Calculated properties

[DFT (r2SCAN)] Yb2O2S in P-3m1, at 600 K: cubic forces at classical thermal displacements percent of harmonic = 23, four phonon percent of heat carrying phonons scattering = 11, tunnelling percent of conductivity = 2
[r2SCAN and r2SCAN+rVV10] monoclinic Rb3BS3 in P21/c: electronic permittivity = 3.19, ionic permittivity = 3.37, refractive index = 1.79, birefringence = 0.077, reflectance below the gap = 0.080, electronic polarisability = 20.5 Å³ per formula unit
[HSE06 + spin-orbit coupling] tetragonal BaCdAsF in P4/nmm: undoped Seebeck coefficient (a, 900 K) = -325 μV/K, undoped Seebeck coefficient (c, 900 K) = -957 μV/K
[DFT (r2SCAN)] Ti3P-type Nb3Si in P42/n, temp. 300 K: median free path (heat carriers) = 63 nm, median speed (heat carriers) = 3.0 km/s, median lifetime (heat carriers) = 22 ps
[HSE06 + spin-orbit coupling] orthorhombic Ba4B2ON4 in Cmce, n-type carriers: Seebeck coefficient at 300 K (doping 1e+18 per cm³) = -638 μV/K, Seebeck coefficient at 300 K (doping 1e+19 per cm³) = -440 μV/K, Seebeck coefficient at 300 K (doping 1e+20 per cm³) = -244 μV/K, Seebeck coefficient at 300 K (doping 1e+21 per cm³) = -66 μV/K
[DFT (r2SCAN)] monoclinic LiGaW2O8 in P2/c, temp. 300 K: median speed (heat carriers along the worst direction) = 1.4 km/s, median lifetime (heat carriers along the worst direction) = 9.6 ps
[DFT (r2SCAN)] AlB2-type CrB2: mean linear thermal expansion (100 K) = 2.0 ppm/K, mean linear thermal expansion (200 K) = 4.9 ppm/K, mean linear thermal expansion (300 K) = 6.7 ppm/K, mean linear thermal expansion (400 K) = 7.9 ppm/K, mean linear thermal expansion (500 K) = 8.6 ppm/K, mean linear thermal expansion (700 K) = 9.4 ppm/K; vs expt.: linear thermal expansion coefficient = 11 10⁻⁶/K (hexagonal, 293 to 1273 K)
[r2SCAN+U] tetragonal K2FeP2O7 in P-421m: formation energy = -2.43 eV per atom
[r2SCAN + spin-orbit coupling] tetragonal AgMg2InSe4 in I-42m, holes: highest power factor over relaxation time (300 K) = 14 ×10¹⁰ W/(m K² s), highest power factor over relaxation time (600 K) = 36 ×10¹⁰ W/(m K² s), highest power factor over relaxation time (900 K) = 46 ×10¹⁰ W/(m K² s)
[DFT (r2SCAN)] triclinic CeHf3O8 in P1: highest mode slope = 3.8 cm-1/GPa, highest mode Gruneisen parameter = 1.11, least Gruneisen parameter of modes from 50 cm-1 = 0.89, bulk modulus = 208 GPa
[r2SCAN + spin-orbit coupling] tetragonal Mg2B24C in P-4n2, holes: highest power factor over relaxation time (300 K) = 21 ×10¹⁰ W/(m K² s), highest power factor over relaxation time (600 K) = 44 ×10¹⁰ W/(m K² s), highest power factor over relaxation time (900 K) = 63 ×10¹⁰ W/(m K² s)
[DFT (r2SCAN)] cubic PtSbAs in P213: highest polar longitudinal frequency = 245 cm-1